Crystal; Case; Theory; Remark; Solute binding energy relative to a substitutional site in bulk IrAl, negative if bound [eV]
substitutional Cl at the Al site of the Σ5 (310)[001] symmetric tilt grain boundary in CsCl-type IrAl; replacing the least crowded aluminum atom, one solute atom for every 0.85 nm²; r²SCAN; not checked against measurements; -2.13